First-principles data

Crystal	System	Theory	Remark	Result
the reaction NO* → N* + O* on Al-terminated γ-TiAl(110)	-	optB88-vdW//rev-vdW-DF2	the same calculation in rev-vdW-DF2 missed its lab check; no saddle was found on the path	barrier along the proposed path, relative to the adsorbed reactant 0.00 eV
dissociation of adsorbed cyclo[C(CH2CH3)(SiH)CHCHCHCH] into adsorbed EtCp and SiH on the Si-terminated (111) surface of NiSi2	-	r²SCAN+rVV10//rev-vdW-DF2	the same calculation in rev-vdW-DF2 missed its lab check; no saddle, as the path falls straight to the products	barrier along the proposed path, relative to the adsorbed reactant 0.55 eV
MoF6* → MoF5* + F* on Mo(110) precovered with 7.1 F/nm²	slab area 1.12 × 10⁻¹⁴ cm² per cell	r²SCAN+rVV10//rev-vdW-DF2	the same calculation in rev-vdW-DF2 missed its lab check on clean surfaces' barriers; the layer rearranges into a higher form than its reference, and a lower one may exist; an adsorbed state may be short-lived; no saddle, as the path falls straight to the products; further bonds break past the saddle; the top lies below the separated reactants or products	barrier along the proposed path, relative to the adsorbed reactant -0.03 eV
dissociation of adsorbed Al(CH3)2Cl into adsorbed Al(CH3)2 and Cl on the Al/Sc-terminated Al3Sc(111) surface	-	rev-vdW-DF2	this method missed its lab check; no saddle, as the path falls straight to the products	barrier along the proposed path, relative to the adsorbed reactant 0.09 eV; highest energy on the proposed pathway, relative to the vapor-phase reactant -1.34 eV
dissociation of adsorbed CH3N(C)CH2CH2N(CH)CH3 into adsorbed CH3N(C)CH2CH2N(C)CH3 and H on the Al/Co-terminated CoAl(110) surface	-	r²SCAN+rVV10//rev-vdW-DF2	the same calculation in rev-vdW-DF2 missed its lab check; no saddle was found on the path; the slab's lower magnetic state isn't used; the top lies below the separated reactants or products	barrier along the proposed path, relative to the adsorbed reactant -0.15 eV
dissociation of adsorbed Ti(NH2)I3 into adsorbed Ti(NH2)I2 and I on the N/Ti-terminated TiN(100) surface	-	r²SCAN+rVV10//rev-vdW-DF2	the same calculation in rev-vdW-DF2 missed its lab check; no saddle was found on the path	barrier along the proposed path, relative to the adsorbed reactant 0.61 eV
reaction Mo((CH3)3CNH)N* → MoN* + (CH3)3CNH* on Mo/N-terminated β-Mo2N(001)	-	optB88-vdW//rev-vdW-DF2	the same calculation in rev-vdW-DF2 missed its lab check; no saddle, as the path falls straight to the products	barrier along the proposed path, relative to the adsorbed reactant 0.91 eV
SiH2Cl(ads) → SiHCl(ads) + H(ads) on hexagonal MoSi2(10-11) (Si termination)	-	optB88-vdW//rev-vdW-DF2	the same calculation in rev-vdW-DF2 missed its lab check; a pose with a barely broken bond is lower; no saddle, as the path falls straight to the products; the top lies below the separated reactants or products	barrier along the proposed path, relative to the adsorbed reactant -0.08 eV
reaction Co(CH3N(CH2)CH2CH2N(CH3)CH3)Cl2* → CoCl2* + CH3N(CH2)CH2CH2N(CH3)CH3* on Co/Si-terminated CoSi(100)	-	optB88-vdW//rev-vdW-DF2	the same calculation in rev-vdW-DF2 missed its lab check; no saddle, as the path falls straight to the products; the top lies below the separated reactants or products	barrier along the proposed path, relative to the adsorbed reactant -0.01 eV
elementary step SiH3F* + * → SiH2F* + H* on Mo3Si(110) with Si termination	-	optB88-vdW//rev-vdW-DF2	the same calculation in rev-vdW-DF2 missed its lab check; no saddle was found on the path; the top lies below the separated reactants or products	barrier along the proposed path, relative to the adsorbed reactant 0.21 eV; highest energy on the proposed pathway, relative to the vapor-phase reactant -1.22 eV
detachment of CH3C(CH2)CHC(CH2)CH2 from the Ru adatom of Ru(CH3C(CH2)CHC(CH2)CH2)* on Ru(10-15), with CH3C(CH2)CHC(CH2)CH2 remaining on the surface	-	rev-vdW-DF2	this method missed its lab check; an earlier saddle may be higher; no saddle, and the path may rise further	barrier along the proposed path, relative to the adsorbed reactant 0.55 eV
reaction Ni(CO)4* → Ni(CO)3* + CO* on Al/Ni-terminated NiAl(110) precovered with 2.1 C2H5 per nm²	slab area 0.94 × 10⁻¹⁴ cm² per cell	optB88-vdW//rev-vdW-DF2	the same calculation in rev-vdW-DF2 missed its lab check on clean surfaces' barriers; an adsorbed state may be short-lived; no saddle was found on the path	barrier along the proposed path, relative to the adsorbed reactant 0.09 eV
the reaction BH2Cl* → BHCl* + H* on Rh(111)	-	optB88-vdW//rev-vdW-DF2	the same calculation in rev-vdW-DF2 missed its lab check; no saddle was found on the path; further bonds break past the saddle; the top lies below the separated reactants or products	barrier along the proposed path, relative to the adsorbed reactant 0.01 eV; highest energy on the proposed pathway, relative to the vapor-phase reactant -2.07 eV
surface decomposition of SiBr2CH3* to SiBrCH3* + Br* on the Si termination of tetragonal-phase WSi2(112)	-	RPBE//rev-vdW-DF2	no saddle, as the path falls straight to the products	barrier along the proposed path, relative to the adsorbed reactant 0.72 eV
the reaction Al(Me-amd)(CH3)2* → Al(Me-amd)(CH3)* + CH3* on Al-terminated θ-CuAl2(001)	Me-amd: N,N'-dimethylacetamidinate	rev-vdW-DF2	this method missed its lab check; no saddle, as the path falls straight to the products	barrier along the proposed path, relative to the adsorbed reactant 0.30 eV; highest energy on the proposed pathway, relative to the vapor-phase reactant -1.47 eV
Co(CH2CHCH2)* → Co* + CH2CHCH2* on the Co(0001) surface	-	r²SCAN+rVV10//rev-vdW-DF2	the same calculation in rev-vdW-DF2 missed its lab check; no saddle, as the path falls straight to the products	barrier along the proposed path, relative to the adsorbed reactant 0.33 eV
the reaction IrCp(CO)* → Ir(CO)* + (Cp)* on Ir(211)	-	r²SCAN+rVV10//rev-vdW-DF2	the same calculation in rev-vdW-DF2 missed its lab check; no saddle, as the path falls straight to the products	barrier along the proposed path, relative to the adsorbed reactant 0.38 eV
SiBr2CH3* → SiBrCH3* + Br* on C49 TiSi2(021) (Si-terminated, a < c < b setting)	-	rev-vdW-DF2	this method missed its lab check; no saddle, as the path falls straight to the products	barrier along the proposed path, relative to the adsorbed reactant 0.29 eV
splitting of Ta(CH3O)5* into Ta(CH3O)4* and CH3O* on the Al3Ta(110) surface with aluminum as the outermost layer	-	optB88-vdW//rev-vdW-DF2	the same calculation in rev-vdW-DF2 missed its lab check; no saddle, as the path falls straight to the products	barrier along the proposed path, relative to the adsorbed reactant 0.41 eV; highest energy on the proposed pathway, relative to the vapor-phase reactant -3.14 eV
reaction SiI4* → SiI3* + I* on Si-terminated ZrSi2(021) (axes c < a < b)	-	optB88-vdW//rev-vdW-DF2	the same calculation in rev-vdW-DF2 missed its lab check; the barrier may be far too high, as the path may not begin at the reactant's lowest pose; it probably has a faster way to split; no saddle, as the path falls straight to the products	barrier along the proposed path, relative to the adsorbed reactant 0.53 eV; highest energy on the proposed pathway, relative to the vapor-phase reactant -1.12 eV
splitting of adsorbed SiH into hydrogen and silicon adatoms on the IrSi(011) face terminated by its silicon layer (axes chosen so that b < a < c)	-	rev-vdW-DF2	this method missed its lab check; no saddle, as the path falls straight to the products	barrier along the proposed path, relative to the adsorbed reactant 0.27 eV
Al–Cp bond cleavage in adsorbed Al(N(CH3)2)(Cp) that leaves both Al(N(CH3)2) and Cp bound to Al/Rh-terminated RhAl(110)	-	r²SCAN+rVV10//rev-vdW-DF2	the same calculation in rev-vdW-DF2 missed its lab check; no saddle, and the path may rise further; the top lies below the separated reactants or products	barrier along the proposed path, relative to the adsorbed reactant -0.14 eV
HfSi(210) surface reaction SiIN(CH3)2* → SiN(CH3)2* + I* (Si-terminated slab, cell edges b < c < a)	-	RPBE//rev-vdW-DF2	no saddle was found on the path	barrier along the proposed path, relative to the adsorbed reactant 0.13 eV
reaction Cu(cyclo[CH2CH2CHCHCH2CHCHCH])(hfac)* → Cu(hfac)* + cyclo[CH2CH2CHCHCH2CHCHCH]* on Cu(111)	hfac: hexafluoroacetylacetonate	rev-vdW-DF2	this method missed its lab check; no saddle, as the path falls straight to the products; the top lies below the separated reactants or products	barrier along the proposed path, relative to the adsorbed reactant 0.03 eV
splitting of Ti(CH3)Br3* into TiBr3* and CH3* on the Al3Ti(110) surface with aluminum as the outermost layer	-	RPBE//rev-vdW-DF2	a stray imaginary mode, so a lower structure may lie near; no saddle was found on the path	barrier along the proposed path, relative to the adsorbed reactant 0.43 eV
elementary step Ni(CO)2* → Ni(CO)* + CO* on NiSi(111) with mixed Ni/Si termination	-	r²SCAN+rVV10//rev-vdW-DF2	the same calculation in rev-vdW-DF2 missed its lab check; no saddle was found on the path	barrier along the proposed path, relative to the adsorbed reactant 0.09 eV
the reaction Hf(NH)Cl* → Hf(HCl)N* on Hf/N-terminated HfN(100)	-	RPBE//rev-vdW-DF2	the program warned about an electronic state; probably too high; no saddle, and the path may rise further; a reactant or product has no intact minimum	barrier along the proposed path, relative to the adsorbed reactant 2.98 eV
cyclo[CH(SiCl2)CHCHCHCH]* ⟶ (Cp)* + SiCl2* on TaSi2(10-12) with Si termination	-	optB88-vdW//rev-vdW-DF2	the same calculation in rev-vdW-DF2 missed its lab check; no saddle was found on the path	barrier along the proposed path, relative to the adsorbed reactant 0.85 eV
the reaction Ta(NH2)(HF)F4* → Ta(NH2)F4* + HF* on N-terminated ε-TaN(10-11)	-	RPBE//rev-vdW-DF2	the barrier may be far too high, as the path may not begin at the reactant's lowest pose; no saddle, as the path falls straight to the products; a reactant or product has no intact minimum	barrier along the proposed path, relative to the adsorbed reactant 0.77 eV
AlH2F* dissociation to AlHF* + H* at the (110) surface of tungsten	-	RPBE//rev-vdW-DF2	no saddle, as the path falls straight to the products	barrier along the proposed path, relative to the adsorbed reactant 0.02 eV; highest energy on the proposed pathway, relative to the vapor-phase reactant -2.85 eV
the reaction SiHCH3* → SiCH3* + H* on Ni(111)	-	rev-vdW-DF2	this method missed its lab check; a stray imaginary mode, so a lower structure may lie near; no saddle was found on the path	barrier along the proposed path, relative to the adsorbed reactant 0.00 eV